Simulation summary

Formula & Symmetry & lab value & Functional & Result \\
\hline
In(NH3)(NH2)F2 & Cm & - & HSE06+D3 & computed electronic band gap 4.57 eV \\
tetragonal barium dioxide & #139 & refractive index 1.85 (at 589 nm, greatest principal value) & r2SCAN, of the electrons alone & birefringence δ 0.077; refractive index 1.838 \\
scandium oxyiodide (ScOI) & #59 & - & vdW-DF-cx & mass density 4.58 g/cm3 \\
Rh2Ir7C & P-6m2 & - & r²SCAN & mean atomic volume 13.3 Å³/atom \\